Computed values

formula  space group  case  functional  result
Sn₂WMoS₈  Pmm2  +3% uniaxial deformation along [100]  LDA  density of electronic states g(E) within roughly 0.4 eV on either side of the Fermi level 0.317 states/eV per atom
Na₂Co₂SO₆  P-1  -  PBE+U  volume 11.0 Å³ per atom